{"formula": "triclinic Cs₃NiO₂(O₂)₂", "sg": "P-1", "xc": "PBE0", "E_g (PBE0) [eV]": 2.84}
{"formula": "CdCl2-type MnCl₂", "xc": "PBE0", "E_g (PBE0) [eV]": 5.39}